DFT results

When KCaI2Br in Cmcm is calculated with DFT (PBEsol), the harmonic average of the effective mass of holes over crystal directions is 0.966 m_0, the Voigt–Reuss–Hill shear modulus is 9.00 GPa, the Hill-averaged Young's modulus is 23.10 GPa, the maximum zone-centre vibrational frequency of the computational cell is 200.7 cm^-1, the excess enthalpy over a mechanical mixture of Cmcm KCaBr3 and Cmcm KCaI3 is -4.033 meV/atom and the Poisson's ratio (Voigt–Reuss–Hill average) is 0.283. We ran optB88-vdW on NaBaAgPbSe4 in I-4 (remark: doubtful: it includes the strain energy of another functional's geometry) and found that its E_form is -0.86 eV atom⁻¹. We ran MS1 on Er2PdAg in P4/mmm and found that its near-Fermi-level density of states (DOS, window half-width ≈ 0.2 eV) is 2.142 states/eV per atom, its spin polarisation of the electronic states near the Fermi level is -70.50 % and its max. atomic spin moment ms is 2.756 Bohr magnetons. When ordered In0.8Ga0.2N in Imm2 is calculated with DFT-LDA, the E_form is -0.29 eV atom⁻¹. We ran DFT (PBEsol) on KScTe2 in R-3m and found that its maximum zone-centre vibrational frequency of the computational cell is 237.8 cm^-1. When ScIrRhSi2 in I-4m2 is calculated with r2SCAN meta-GGA, the near-Fermi-level density of states (DOS, window half-width ≈ 0.2 eV) is 0.366 states/eV per atom. When HfNbSe2Te2 in P-3m1 is calculated with r2SCAN+D3(BJ), the near-Fermi-level density of states (DOS, window half-width ≈ 0.2 eV) is 0.546 states/eV per atom. When NbCo3Al2 in P4/mmm (P = 20 GPa) is calculated with DFT-LDA, the near-Fermi-level density of states (DOS, window half-width ≈ 0.2 eV) is 0.463 states/eV per atom.